At the optB88-vdW//rev-vdW-DF2 level, the reaction HfCpNCl2* → HfNCl2* + (Cp)* on Hf/N-terminated HfN(100) (remark: this method puts whole depositions too far uphill) shows a ΔEr (each adsorbed species calculated separately) of -0.20 eV.
According to RPBE//rev-vdW-DF2, the reaction NH* + O* → OH* + N* on Si/Ti-terminated C54-TiSi2(131) (axes a < b < c) (remark: not checked against measurements) has a ΔEr (each adsorbed species calculated separately) of 0.72 eV.
According to r²SCAN+rVV10, the reaction Cl* + H* → HCl(g) (recombinative desorption) at the two atoms of the upper terrace's last dimer (Ge-Cl and Ge-H) on otherwise clean silicon (001) surface with (2×1) terraces separated by rebonded SB steps (4.73 nm² simulation cell) (remark: not checked against measurements; a structure isn't fully relaxed; the steps were kept buckled, though a level form with spins is lower in some methods) has a reaction energy ΔEr to the isolated products of 1.94 eV, an energy change of reaction up to the adsorbed products of 1.76 eV and a ΔE_des of the gaseous product of 0.18 eV.
At the RPBE//rev-vdW-DF2 level, the reaction AlI* → Al* + I* on Al-terminated NiAl(100) (remark: this method puts whole depositions too far uphill) shows a ΔEr (each adsorbed species calculated separately) of -0.17 eV.
At the r²SCAN+rVV10 level, the ligand transfer F* + HI → I* + HF, which hands I to a top Ga atom (originally bonded to 5 F) on GaF3(01-12), fivefold site (in-plane supercell area: 2.01 nm2) (remark: not checked against measurements; the product has a lower form) shows a reaction energy at infinite separation of both reactants and products of 0.59 eV and an energy change on desorption of the gaseous product of 0.81 eV.
At the rev-vdW-DF2 level, the surface reaction Ta(CH3O)5(ads) + H(ads) → Ta(CH3O)4(ads) + CH3OH(ads) on N-terminated ε-TaN(10-11) (remark: this method puts whole depositions too far uphill) shows a ΔEr (each adsorbed species calculated separately) of 0.46 eV.
At the r²SCAN on r²SCAN+rVV10 geometries level, the reaction Si-OH + H2S → Si-SH + H2O of one molecule with one Si-OH bond in amorphous SiO2 with one OH group to six Si (modelled as Si36O75H6) (at one 1.62 Å bond picked for a low product, with the attacked Si bonded to 4 O, and the leaving O to 1 H and 1 Si at an angle of 118° to the bond) (remark: the same calculation in r2SCAN+rVV10 missed its lab check on reaction energies; the glass is a bond-switching model) shows an energy change on reaction (starting from the free gas and the empty glass, by-product lost to the gas phase, negative if energetically favoured) of 0.65 eV.
At the r²SCAN+rVV10//rev-vdW-DF2 level, the dissociation of adsorbed H2 into 2 adsorbed H atoms on Mo(110) at an EtCp coverage of 2.3 nm⁻² (periodic surface cell of 1.75 square nanometres) (remark: not checked against measurements; an adsorbed state may be short-lived; it may split as it lands) shows a ΔEr (each adsorbed species calculated separately) of -1.45 eV.
According to rev-vdW-DF2//r²SCAN+rVV10, the etch step (*N)2(*NH)SiCl + HF(g) + H2O(g) → (*N)2SiClF + *NH2 + H2O(g) (HF breaking the Si-N back bond (to *NH), with H2O as the proton's relay) on β-Si3N4(0001) with 6.0 Cl and 6.0 NH per nm² (1.50 nm² cell) (remark: not checked against measurements; the path runs on past a lower adduct) has an energy of reaction for infinitely separated reactants and products of 1.24 eV, a relative energy of the adsorbed product state (separated reactants = 0) of 1.04 eV and an E_des of the gaseous product of 0.21 eV.
At the HSE06-D3(BJ)//r²SCAN+rVV10 level, the etch step (*Si)2(*SiF)SiF + F(g) → (*Si)2SiF2 + *SiF• (F• breaking the Si-Si dimer bond; biaxially strained by +2%) on Si(100)-(2×1):F with one F on each dimer atom (in-plane supercell area: 1.23 nm2) (remark: not checked against measurements) shows a reaction energy from the separated reactants to the product of -3.89 eV.
According to r²SCAN+rVV10//rev-vdW-DF2, the reaction MoH2* + H* → MoH* + H2* on Si-terminated Mo5Si3(110) (remark: this method puts whole depositions too far uphill) has a ΔEr (each adsorbed species calculated separately) of 1.07 eV.
According to r²SCAN+rVV10//rev-vdW-DF2, the surface step CCCH2O* + O* → CCCHO* + OH* on the (100) face of iridium (remark: not checked against measurements) has a ΔEr (each adsorbed species calculated separately) of -0.49 eV.
At the RPBE//rev-vdW-DF2 level, the decomposition of surface-bound CHCCCH to 2 surface-bound CHC fragments on the Rh(100) facet (remark: not checked against measurements) shows a ΔEr (each adsorbed species calculated separately) of -0.28 eV.
According to r²SCAN+rVV10, the reaction Sn-O + H2O → Sn-OH + H-O of one molecule with one Sn-O bond in amorphous ZnSnO3 network (at one 2.15 Å bond of the attacked SnO6 unit, selected for low transition-state energy, the leaving O bound to 2 Sn and 1 Zn at 102° and 103° from the bond) (remark: this method missed its lab check on reaction energies; a learned potential made the glass; other bonds change too; the search is unsure in glasses with a metal; the attacked bond doesn't fully break) has a ΔEr with respect to the isolated gas molecule and the empty glass host (exothermic if < 0) of -0.15 eV.
At the optB88-vdW//rev-vdW-DF2 level, the reaction AlH(CH3)2* → AlH(CH3)* + CH3* on the Al termination of θ-CuAl2(001) precovered by hfac at 2.2 per nm² (1.83 nm² cell, hfac: hexafluoroacetylacetonate) (remark: this method puts whole depositions too far uphill; the layer rearranges into a lower form than its reference; the surface itself rearranges; the search may have missed a lower arrangement of the layer) shows a ΔEr (each adsorbed species calculated separately) of -0.41 eV.
At the r²SCAN+rVV10 level, the reaction Si-H + NH3 → Si-NH2 + H2 of one molecule with one Si-H bond in hydrogenated amorphous silicon, with 10% H (modelled as H12Si108) (at one 1.5 Å bond picked for a low transition state, with the attacked Si bonded to H at 1.50, Si at 2.32, Si at 2.36 and Si at 2.37 Å, and the leaving H to 1 Si) (remark: this method missed its lab check on reaction energies; a learned potential made the glass; some cells of the glass have a lower form) shows an energy change on reaction (starting from the free gas and the empty glass, by-product lost to the gas phase, negative if energetically favoured) of -0.34 eV.
According to rev-vdW-DF2 on r²SCAN+rVV10 geometries, the reaction Si-C + CH3OH → Si-OCH3 + H-C of one molecule with one Si-C bond in amorphous SiOCN with 11 at.% H (Si40O40N18C10H14 model) (average of 3 typical bonds) (remark: the same calculation in r2SCAN+rVV10 missed its lab check on reaction energies; the glass is a bond-switching model) has a ΔEr with respect to the isolated gas molecule and the empty glass host (exothermic if < 0) of 0.94 eV.
According to rev-vdW-DF2, the reaction Al(C2H5)2(EtCp)* → Al(C2H5)2* + (EtCp)* on Al/Ru-terminated RuAl(110) (remark: this method puts whole depositions too far uphill; an adsorbate's ring lies on the surface, and has nearly left its metal) has a ΔEr (each adsorbed species calculated separately) of -0.31 eV.
According to r²SCAN+rVV10//rev-vdW-DF2, the decomposition of surface-bound N2H4 to 2 surface-bound NH2 fragments on the Pt(111) facet (remark: not checked against measurements) has a ΔEr (each adsorbed species calculated separately) of -0.93 eV.
According to RPBE//rev-vdW-DF2, dissociation of adsorbed SiHOC(CH3)(CHC(CH3)(O)) into adsorbed SiOC(CH3)(CHC(CH3)(O)) and an adsorbed H atom on the (10-11) surface of Ru (remark: not checked against measurements) has a ΔEr (each adsorbed species calculated separately) of -0.61 eV.
At the RPBE//rev-vdW-DF2 level, the reaction Ni(tmeda)Cl* + Al(CH3)3Cl* → Ni(tmeda)(CH3)Cl* + Al(CH3)2Cl* on Al-terminated Ni2Al3(10-11) (tmeda: tetramethylethylenediamine) (remark: this method puts whole depositions too far uphill; a bond is so stretched that an adsorbate may be little more than its pieces) shows a ΔEr (each adsorbed species calculated separately) of 0.32 eV.
According to RPBE//r²SCAN+rVV10, the etch step (*Ge)(*GeH)2GeF + F2(g) → (*GeH)2GeF2 + *GeF (F2 breaking the Ge-Ge back bond) on (110) surface of germanium with every outermost atom terminated by a single hydrogen atom (lateral cell size: 1.36 nm²) (remark: not checked against measurements) has a reaction energy from separated reactants to product of -5.56 eV.
At the rev-vdW-DF2 on r²SCAN+rVV10 geometries level, the reaction In-O + NH3 → In-NH2 + H-O of one molecule with one In-O bond in amorphous In2O3 network (for one 2.16 Å In–O linkage taken as typical, its attacked In having 6 bonds to O and its outgoing O bridging 4 In at 100°, 110° and 127° to the linkage) (remark: the same calculation in r2SCAN+rVV10 missed its lab check on reaction energies; a learned potential made the glass; other bonds change too; the search is unsure in glasses with a metal) shows a ΔEr with respect to the isolated gas molecule and the empty glass host (exothermic if < 0) of 2.34 eV.
According to r²SCAN+rVV10//rev-vdW-DF2, the reaction Al(CH3CH(CH2)CH3)(iPr-amd)* → Al(iPr-amd)* + CH3CH(CH2)CH3* on Al/Cu-terminated η2-CuAl(001) (axes b < c < a) (iPr-amd: N,N'-diisopropylacetamidinate) (remark: this method puts whole depositions too far uphill) has a ΔEr (each adsorbed species calculated separately) of 0.61 eV.
According to r²SCAN+rVV10//rev-vdW-DF2, the reaction cyclo[C(CH2)CCHCHCH]* → cyclo[C(CH)CCHCHCH]* + H* on Si-terminated PtSi(011) (axes b < a < c) precovered with 15.8 Si per nm² (periodic surface cell of 1.58 square nanometres) (remark: not checked against measurements; the surface itself rearranges; the layer rearranges into a lower form than its reference; an adsorbed state may be short-lived; the search may have missed a lower arrangement of the layer) has a ΔEr (each adsorbed species calculated separately) of 0.46 eV.
At the HSE06-D3(BJ)//r²SCAN+rVV10 level, the reaction O-Ga(NMe2)2* + NH3 → O-Ga(NH2)(NMe2)* + HNMe2 (co-reactant's ligand exchange; following O-H* + Ga(NMe2)3 → O-Ga(NMe2)2* + HNMe2; the grafted Ga is bonded to one O and one OH of the surface) on SiO2(101) (α-cristobalite, 4.9 single silanols/nm²) (computational cell spanning 1.63 nm^2) (remark: not checked against measurements) shows an energy of reaction ΔEr (reactants and products both separated) of 0.45 eV, an E(separated products) − E(separated reactants) at the best site found of -0.01 eV, a relative energy of the adsorbed product state before desorption (separated reactants = 0) of -0.93 eV and an energy required to desorb the gaseous product of 1.37 eV.
At the rev-vdW-DF2 on r²SCAN+rVV10 geometries level, the reaction Si-C + H2S → Si-SH + H-C of one molecule with one Si-C bond in a-SiC:H with 42 at.% H (modeled as Si40C44H60) (site: one bond selected for low TS energy, length: 1.9 Å, attacked Si neighbours: 4 C, leaving C neighbours: 4 Si, angles to the bond at C: 84°, 104°, 136°) (remark: the same calculation in r2SCAN+rVV10 missed its lab check on reaction energies; the glass is a bond-switching model) shows a ΔEr with respect to the isolated gas molecule and the empty glass host (exothermic if < 0) of 0.67 eV.
According to optB88-vdW//rev-vdW-DF2, the SiHCl2–Cl bond-breaking step SiHCl3* → SiHCl2* + Cl* on Si-terminated t-MoSi2(112) with 2.4 (CH3)3CN nm⁻² preadsorbed (periodic surface cell of 1.65 square nanometres) (remark: not checked against measurements; the layer rearranges into a higher form than its reference, and a lower one may exist) has a ΔEr (each adsorbed species calculated separately) of -0.83 eV.
According to r²SCAN+rVV10//rev-vdW-DF2, C2H4(a) → CH2CH(a) + H(a) on Ti5Si3(0001)-Si/Ti (remark: not checked against measurements; run without spin, with rev-vdW-DF2's change with spin added; the program warned about an electronic state) has a ΔEr (each adsorbed species calculated separately) of -1.12 eV.
At the r²SCAN+rVV10//rev-vdW-DF2 level, the reaction cyclo[C(CH)CCCHCH]* → CHCCHCHCC* on Al-terminated D023-ZrAl3(110) (remark: not checked against measurements) shows a ΔEr (each adsorbed species calculated separately) of 0.75 eV.
According to rev-vdW-DF2 on r²SCAN+rVV10 geometries, the reaction Si-O + NH3 → Si-NH2 + H-O of one molecule with one Si-O bond in amorphous SiO_x network with stoichiometry x = 1.5 (represented by Si44O66) (attack on Si bonded to 4 O, cleaving one 1.63 Å bond to O that bridges 2 Si at 153°, site chosen for low product energy) (remark: the same calculation in r2SCAN+rVV10 missed its lab check on reaction energies; the glass is a bond-switching model) has a ΔEr with respect to the isolated gas molecule and the empty glass host (exothermic if < 0) of 0.03 eV.
At the r²SCAN+rVV10//rev-vdW-DF2 level, the reaction CH3N(CH3)CH2CH2N* → CH3N(CH2)CH2CH2N* + H* on Co/Si-terminated CoSi2(110) (remark: not checked against measurements) shows a ΔEr (each adsorbed species calculated separately) of -0.07 eV.